DFT results

interstitial O in amorphous InGaZnO4 of low density (4.75 g/cm³), at a site where it rests at charge 0 as a peroxide ion, with O bonded to Ga at 1.86 Å, and O bonded to Zn at 1.97 Å, In at 2.14 Å, Fermi level at the conduction band minimum, against ½O2 | DFT-r2SCAN (remark: a learned potential made the glass; not checked against measurements, and a related check on crystals missed; one site in one model) | energy of formation for charge state 0 0.76 eV | energy of formation for charge state -2 -0.90 eV
RuOCp adsorbed on Ru(10-11) | optB88-vdW//rev-vdW-DF2 (remark: the same calculation in rev-vdW-DF2 missed its lab check) | E_form using solid Ru and CH₄, H₂O and H₂ gases as references 4.04 eV
MoH₂ adsorbed on the Mo (110) facet | RPBE//rev-vdW-DF2 (remark: the same calculation in rev-vdW-DF2 missed its lab check) | formation energy relative to Mo(s) and H₂(g) -0.02 eV
CH₂C(C)O adsorbed on the Rh (111) facet | optB88-vdW//rev-vdW-DF2 (remark: the same calculation in rev-vdW-DF2 missed its lab check) | formation energy referenced to gas-phase CH₄, H₂O and H₂ 3.81 eV